crystal, symmetry, method, remark, result
P-31c Ti6O(10-10) on Pm-3m LaAlO3(110), -, r2SCAN+rVV10, this method failed a lab check: work of separation, work of separation W_sep 2.19 J m-2
film of cubic barium zirconate (100) on monoclinic gallium oxide (100), -, r2SCAN+rVV10 with HSE06 band edges, -, valence-band offset (film minus the substrate) 0.241 eV; conduction-band offset (film minus the substrate) 0.752 eV
"Ga0.125In0.875As/In0.8125Al0.0625Ga0.125As, pseudomorphic on AlSb(001)", -, HSE06 + spin-orbit coupling, -, conduction-band offset (second layer minus the first layer) 0.0779 eV; valence-band offset (first layer minus the second layer) 0.0164 eV; calculated bandgap of the first layer 0.119 eV; calculated bandgap of the second layer 0.214 eV
fcc aluminum(100) deposited on cubic ruthenium disulfide (100), -, r2SCAN+rVV10, -, minimum interfacial distance 2.27 Å; interfacial dipole -0.165 eV
bilayer with PtTeSe on top of Sb2Te2Se, -, r2SCAN+rVV10, -, interlayer binding energy per unit area 15.8 meV Å⁻²; d_int 3.43 Å; interfacial dipole 0.221 eV
rock-salt lanthanum bismuthide (100) deposited on cubic barium stannate (100), -, r2SCAN+rVV10, this method failed a lab check: work of separation, work of separation W_sep 1.28 J m-2
bilayer TaNi2Te2, -, r2SCAN+rVV10, -, interfacial normal stiffness 49.2 GPa/nm; shear stiffness 16.5 GPa/nm; interlayer gap between outermost atomic planes 3.28 Å
cubic Mo3Ga(110) on top of orthorhombic barium titanate (010), -, r2SCAN+rVV10 with HSE06 band edges, this method failed a lab check: a barrier's change between two metals on one substrate, n-type Schottky barrier height 0.113 eV; p-type Schottky barrier height 3.40 eV
Nb3Te4, P63/m, "r2SCAN+rVV10, for its lowest face", -, surface energy 0.66 J m-2; electron work function 4.21 eV
zirconia(001) (tetragonal zirconia structure)–cadmium(0001) interface, -, r2SCAN+rVV10, this method failed a lab check: a work of adhesion's change between two substrates, "work of separation W_sep 0.530 J m-2; min(W_sep, 2γ_metal) 0.528 J m-2; Young contact angle θ_Y 81.4 degrees"
"film of tetragonal thallium indium ditelluride (110) on tetragonal KInTe2(110), lattice match 2", -, r2SCAN+rVV10 with HSE06 band edges, -, valence-band offset (film minus the substrate) 0.589 eV; conduction-band offset (film minus the substrate) -0.108 eV
Pnnm Pd2B(110) on I-42d SiO2(100), -, r2SCAN+rVV10, -, minimum interfacial distance 1.37 Å
"Im-3m W(110) on Fm-3m CaSe(100), fit 2", -, r2SCAN+rVV10, this method failed a lab check: work of separation, work of separation W_sep 1.29 J m-2
"fcc aluminum(100) deposited on chalcopyrite-type CuPN2(110), lattice match 3", -, r2SCAN+rVV10, this method failed a lab check: work of separation, work of separation W_sep 2.07 J m-2
orthorhombic platinum monogermanide (101) deposited on rhombohedral bismuth telluride (0001), -, r2SCAN+rVV10, -, minimum interfacial distance 2.66 Å; interfacial dipole 0.472 eV
"β-AlGaO3/β-Ga1.5Al0.5O3, pseudomorphic on β-Ga1.5Al0.5O3(010)", -, a dielectric-dependent hybrid + spin-orbit coupling, -, conduction-band offset (second layer minus the first layer) -0.616 eV; calculated bandgap of the first layer 6.26 eV; calculated bandgap of the second layer 5.58 eV
BaGe2, Pnma, r2SCAN+rVV10, -, E_f -0.64 eV/atom
orthorhombic zirconium monosilicide (111) deposited on cubic tantalum nitride (100), -, r2SCAN+rVV10, -, work of separation W_sep 2.34 J m-2; minimum interfacial distance 2.24 Å; work function of the film minus that of the substrate 1.15 eV
film of tin selenide (100) [Pnma] on monoclinic lanthanum vanadate (001), -, r2SCAN+rVV10 with HSE06 band edges, -, valence-band offset (film minus the substrate) 3.72 eV; conduction-band offset (film minus the substrate) -0.412 eV
Ba3Lu4O9, R32, r²SCAN, -, in-plane strain for the best match to the Si(111) substrate without symmetry breaking 11.1 %; minimum matching area on Si(111) within 2% lattice mismatch 90 Å²; epitaxial strain on Si(111) (best simple symmetry-preserving lattice match) 11.1 %; lattice mismatch strain with Si(111) at the best simple match 11.1 %
half-Heusler YNiSb(110) deposited on pyrochlore calcium pyroniobate (110), -, r2SCAN+rVV10, -, work of separation W_sep 0.881 J m-2; minimum interfacial distance 1.96 Å; interfacial dipole 0.519 eV
hexagonal zirconium diboride (10-11) on top of rock-salt magnesium oxide (100), -, r2SCAN+rVV10 with HSE06 band edges, this method failed a lab check: a barrier's change between two metals on one substrate, n-type Schottky barrier height 3.06 eV; p-type Schottky barrier height 3.63 eV
hexagonal Nb2AlC(0001) deposited on titanium disilicide (010) [Cmcm], -, r2SCAN+rVV10, -, work of separation W_sep 4.70 J m-2; minimum interfacial distance 2.56 Å; work function of the film minus that of the substrate -0.479 eV
WTeS on WSSe, -, r2SCAN+rVV10, -, interlayer binding energy per unit area 18.0 meV Å⁻²; d_int 3.45 Å; interfacial dipole 0.0775 eV
"hexagonal titanium diboride (0001) deposited on hexagonal cadmium sulfide (0001)B, lattice match 4", -, r2SCAN+rVV10, -, minimum interfacial distance 2.39 Å; interfacial dipole -0.434 eV
"film of tetragonal CZTSe(001) on cubic barium stannate (100), lattice match 2", -, r2SCAN+rVV10 with HSE06 band edges, -, valence-band offset (film minus the substrate) 2.11 eV; conduction-band offset (film minus the substrate) 0.294 eV
film of chalcopyrite CaGeN2(001) on hexagonal zinc oxide (11-20), -, r2SCAN+rVV10 with HSE06 band edges, -, valence-band offset (film minus the substrate) 0.302 eV; conduction-band offset (film minus the substrate) 1.79 eV
film of orthorhombic silver(III) oxide (010) on hexagonal molybdenum ditelluride (0001), -, r2SCAN+rVV10 with HSE06 band edges, -, valence-band offset (film minus the substrate) -0.425 eV; conduction-band offset (film minus the substrate) 0.0670 eV
magnesium carbonate (10−14) (calcite structure)–cadmium(0001) interface, -, r2SCAN+rVV10, -, metal–substrate distance 3.00 Å
"C15 MgCu2(100) deposited on fcc copper(100), lattice match 2", -, r2SCAN+rVV10, -, work of separation W_sep 3.21 J m-2; minimum interfacial distance 2.45 Å; work function of the film minus that of the substrate -0.327 eV
bilayer with cadmium chloride on top of MgPSe3, -, r2SCAN+rVV10 with HSE06 band edges, -, conduction-band offset (top layer minus the bottom layer) -0.0125 eV
film of Ruddlesden-Popper Ba2ZrS4(001) on cubic carbon(100), -, r2SCAN+rVV10 with HSE06 band edges, -, valence-band offset (film minus the substrate) -0.574 eV; conduction-band offset (film minus the substrate) -4.52 eV